Calculated properties

Compound, Space group, System, Theory, Remark, Result
palladium silicide, #189, "missing Si atom, Wyckoff position 2c (Si)", DFT-r2SCAN, "the crystal distorts easily, so it may depend on the cell; a host atom left its site as it relaxed; may depend on the cell's size", relaxation volume (180-site supercell) 0.9 Å³; distance from the vacant site to the nearest Pd atom 2.27 Å
gas-phase reaction GeCl3(OCH2CF3) → GeCl3 + OCH2CF3, -, -, a collision-limit estimate on CCSD(T)//PBE0-D3(BJ), not checked against measurements, log10 of an upper bound on the high-pressure rate constant in s⁻¹ (200 °C) -21.0; log10 of an upper bound on the high-pressure rate constant in s⁻¹ (300 °C) -13.8; log10 of an upper bound on the high-pressure rate constant in s⁻¹ (400 °C) -8.7
monoclinic HfO2(010) slab contacted on both sides by TiN(001), -, "O vacancy (4.3 Å into the monoclinic HfO2(010) from the electrode's outer plane; nearest its centre are Hf at 2.1 Å, Hf at 2.1 Å and O at 2.4 Å) in a stack", PBEsol on r2SCAN geometries, "atoms' shifts narrowly missed their lab check; one small model of the interface; the stack has a lower, rebuilt form; includes a wider rearrangement of the stack", "initial-state O 1s binding-energy shift caused by the defect (one atom 3.1 Å from the defect's centre) 0.74 eV; initial-state Hf 4f binding-energy shift caused by the defect (one atom 3.2 Å from the defect's centre) -0.17 eV; initial-state O 1s binding-energy shift caused by the defect (one atom 3.3 Å from the defect's centre, the 4th highest in value of 4 sorts there) -0.24 eV; initial-state O 1s binding-energy shift caused by the defect (one atom 3.3 Å from the defect's centre, the 3rd highest in value of 4 sorts there) -0.07 eV; initial-state O 1s binding-energy shift caused by the defect (one atom 3.3 Å from the defect's centre, the 2nd highest in value of 4 sorts there) 0.03 eV; initial-state O 1s binding-energy shift caused by the defect (one atom 3.3 Å from the defect's centre, the highest in value of 4 sorts there) 0.27 eV"
β-Si3N4(0001) with 6.0 NH2 and 6.0 NH per nm², -, "etch step (*N)ZrF3 + HF(g) → *NH + ZrF4(g) (HF breaking the last Zr-N back bond; once the site has reacted with 2 HF; Zr in place of the reacting Si atom; the site also has a dative bond to *NH2), 1.50 nm² cell", transition-state theory on HSE06-D3(BJ)//r2SCAN+rVV10, r2SCAN+rVV10 missed its lab check on barriers; the products lie above the transition state, "log10 of the rate of crossing the barrier in s⁻¹ (from the gas at 1 Torr, per free site, 250 °C) -1.3; log10 of the rate of crossing the barrier in s⁻¹ (from the gas at 1 Torr, per free site, 600 °C) 0.2"
reaction Ti(N(CH3)2)2Cl2* + H* → Ti(N(CH3)2)Cl2* + HN(CH3)2* on Al-terminated Al3Ti(110), -, -, RPBE//rev-vdW-DF2, this method puts whole depositions too far uphill, reaction energy (each species adsorbed separately) -0.56 eV
Mo(110) with adsorbed W(CO)6 and no other surface species or termination layer, -, "not dissociated, surface concentration 0.89E14 cm-2", r2SCAN+rVV10, "this method missed its lab check; partly dissociated, with a bond stretched by over 18%", adsorption energy (negative if bound) -5.32 eV
"Be/O co-substituted wurtzite Al0.75Sc0.25N (2.08% of cation sites Be, 2.08% of anion sites O)", -, "stress-free, Al35Sc12BeN47O SQS supercell, one configuration, monodomain", r2SCAN+rVV10, this method missed its lab check, "piezoelectric constant d33 15.2 pm/V; piezoelectric constant d31 -5.6 pm/V; piezoelectric constant d15 -2.4 pm/V; piezoelectric constant d33,f of a clamped film (along c) 9.33 pm/V"
the reaction Rh(Cp)* → Rh* + (Cp)* on Rh(111) precovered with 7.9 CO per nm², -, 1.01 nm² cell, harmonic transition-state theory on r2SCAN+rVV10//rev-vdW-DF2, the same calculation in rev-vdW-DF2 missed its lab check on clean surfaces' barriers; a lower path may have been missed; DFT didn't follow the whole path; the slab's lower magnetic state isn't used, "log10 of the forward rate constant in s⁻¹ (200 °C) -2.7; log10 of the forward rate constant in s⁻¹ (300 °C) -0.3; log10 of the forward rate constant in s⁻¹ (400 °C) 1.4; log10 of the backward rate constant in s⁻¹ (300 °C, per site at unit coverages) 3.6"